Cd<sub>2</sub>SnSiAs<sub>4</sub> (I-42m)
functional: DFT-PBEsol
mean atomic volume: 25.7 Å3/atom

K<sub>4</sub>Li<sub>2</sub>AlGaP<sub>4</sub> (I222), biaxial ε<sub>∥</sub> = +0.75%, (001) plane
functional: hybrid DFT (HSE06)
theoretical VBM–CBM gap: 2.41 eV

Ga<sub>2</sub>Se<sub>2</sub>Te (I4<sub>1</sub>md), biaxial ε<sub>∥</sub> = +1.5%, (001) plane
functional: GW (G0W0@HSE06)
theoretical VBM–CBM gap: 3.24 eV

orthorhombic nickel germanide, biaxial ε<sub>∥</sub> = -1%, (001) plane
functional: DFT (LDA)
density of states N(E) averaged over approximately E<sub>F</sub> ± 0.2 eV: 0.312 states/eV per atom

LaNiAs (P6<sub>3</sub>/mmc), with the lattice vectors of LaNiSb
functional: hybrid DFT (HSE06)
density of states N(E) averaged over approximately E<sub>F</sub> ± 0.2 eV: 0.135 states/eV per atom
maximum spin magnetic moment on a single atom: 0.000 μB

Ta<sub>3</sub>B<sub>2</sub> (P4/mbm), biaxial ε<sub>∥</sub> = -3%, (110) plane
functional: rSCAN
density of states N(E) averaged over approximately E<sub>F</sub> ± 0.2 eV: 0.248 states/eV per atom

PtNO2F6 (Cmmm), +1.6% uniaxial strain along [010]
functional: HSE06+D3(BJ)
maximum spin magnetic moment on a single atom: 0.573 μB

Ti<sub>10</sub>PdPt (C2/m)
functional: r2SCAN+SOC
density of states N(E) averaged over approximately E<sub>F</sub> ± 0.4 eV: 1.280 states/eV per atom